Computed values

MoAgTlS<sub>4</sub> in I-4, tetragonal was studied in r2SCAN+rVV10, where its volume equals 24.9 Å³/atom. Within r2SCAN meta-GGA, HfGaN in Cmcm, orthorhombic is found to have a volume of 16.0 Å³/atom.